DFT results

Si3 Te4 (R$\bar{3}$m, no. 166), using the Ge$_{3}$Te$_{4}$ cell parameters / rVV10 / calculated bandgap energy 0.00 eV
Ag1 C1 Ta1 Ti1 (R3m, no. 160) / GGA-PBEsol / wavenumber of the lowest-lying optical phonon at the Brillouin zone centre (negative if imaginary) 84.88 cm⁻¹
Al1 In2 N5 Sc2 (R$\bar{3}$m, no. 166) / r²SCAN / average volume per atom 11.3 A^3/atom
As1 B1 Ba1 Pt2 (I4mm, no. 107) / HSE / near-Fermi-level density of states (DOS, window half-width ≈ 0.2 eV) 0.276 states/eV per atom
Cd1 Mg1 Zr1 (P4/nmm, no. 129) / GGA-PBEsol / average volume per atom 21.1 A^3/atom
Be2 Hg1 Te4 Zn1 (Cm, no. 8) / GGA-PBEsol (remark: doubtful) / one-third of the trace of the high-frequency dielectric tensor 9.460 / n$_{avg}$ (long-wavelength limit, mean over directions) 3.076
Li2 Mg1 Sb2 Zn1 (P$\bar{4}$m2, no. 115) / HSE / calculated smallest direct gap 1.527 eV
Al3 Co1 Cu1 Ni1 (P3m1, no. 156), biaxially strained by +1.6% in the (11$\bar{2}$0) plane / GGA-PBEsol / near-Fermi-level density of states (DOS, window half-width ≈ 0.2 eV) 0.418 states/eV per atom / Drude plasma energy ħω_p averaged over directions 4.914 eV / ⟨ρλ⟩ (orientational average) 11.84 10⁻¹⁶ Ω m² / strain energy 5.939 meV atom⁻¹ / half-trace of the in-plane stress tensor (compression negative) 4.797 GPa
Al1 N5 Sc2 Y2 (R3m, no. 160), +2% uniaxial deformation along [1$\bar{1}$00], cell otherwise fixed / GW (G₀W₀@r²SCAN) / calculated bandgap energy 0.89 eV
Mg2 N3 P1 (Cmc2$_{1}$, no. 36), ε_[001] = -1%, uniaxial / SOGGA11-X / calculated smallest direct gap 8.046 eV
Si2 Ta3 Ti1 (Fmm2, no. 42) / GGA-PBEsol / wavenumber of the lowest-lying optical phonon at the Brillouin zone centre (negative if imaginary) 113.5 cm⁻¹
LaYTa2O8 (P2), -2.4% biaxial strain in the (001) plane / GGA-PBEsol (remark: without LO-TO splitting) / highest-frequency Γ mode without LO–TO splitting 811 cm⁻¹